{"formula": "amorphous-phase InGaZnO4", "case": "O atom (bonded to 1 In and 2 Ga; to 1 In, 2 Ga and 1 Zn without the defect; 2.49 Å from the defect) at an O vacancy holding one H (charge +1; as H on metal; the missing O was bonded to 2 In, 1 Ga and 1 Zn; nearest metals Ga at 1.7 Å, In at 2.4 Å, Zn at 2.6 Å, In at 2.8 Å and Zn at 3.2 Å)", "xc": "HSE06 on r2SCAN geometries", "remark": "such values missed their lab check; a learned potential made the glass", "C_Q (e²qQ/h) of ¹⁷O [MHz]": 5.39}